Calculated properties

- gaseous SiFBr, name: bromofluorosilylene: ωB97M-V//ωB97X-D3(BJ) lowest-energy spin multiplicity 1
- gaseous Rh(thd)(C2H4)2, thd: 2,2,6,6-tetramethyl-3,5-heptanedionato: ωB97M-V//PBE0-D3(BJ) spin multiplicity 2S+1 of the electronic ground state 1
- gaseous ReO(NH2)⁺, cation of: amidooxorhenium: ωB97M-V//ωB97X-D3(BJ) lowest-energy spin multiplicity 4
- gaseous Hf(EtCp)(NMe2)2⁺, rearranged, cation of: bis(dimethylamido)(ethylcyclopentadienyl)hafnium: ωB97M-V//ωB97X-D3(BJ) lowest-energy spin multiplicity 1